Computed values

Compound & Symmetry & System & Method & Remark & Result \\
\hline
Fe & Im-3m & cleavage through a sheet of interstitial H in the (100) plane, 3.22 H per nm² or 1 per 4 primitive cells of the plane, neutral cell, cut between atomic planes 1.39 Å apart & r2SCAN on rescaled PBEsol geometries & - & change in relaxed work of separation per H atom (bulk-to-surface segregation energy, negative if embrittling) -0.28 eV; change in relaxed work of separation ΔW$_{sep}$/W$_{sep}$,0 relative to the pure crystal -2.9 % \\
gallium(III) nitride & #186 & (10-10) cleavage with H occupying interstitial sites on the fracture plane, wurtzite structure, 6.04 H per nm² or 1 per primitive cell of the plane, neutral cell, cut between atomic planes 1.84 Å apart, with Ga and N outermost on both sides & HSE06 on r2SCAN geometries & not checked against measurements; the guests shear the closed cell, which makes the changes in the works too low & change in relaxed work of separation per H atom (bulk-to-surface segregation energy, negative if embrittling) -3.04 eV; change in relaxed work of separation ΔW$_{sep}$/W$_{sep}$,0 relative to the pure crystal -82.1 %; relaxed cleavage energy (sum over both faces) 0.643 J m-2 \\
metallic rhodium & #225 & (111) cleavage with H occupying interstitial sites on the fracture plane, 15.99 H per nm² or 1 per primitive cell of the plane, neutral cell, cut between atomic planes 2.19 Å apart & PBEsol on rescaled r2SCAN geometries & - & change in relaxed work of separation per H atom (bulk-to-surface segregation energy, negative if embrittling) -0.72 eV; change in relaxed work of separation ΔW$_{sep}$/W$_{sep}$,0 relative to the pure crystal -38.1 % \\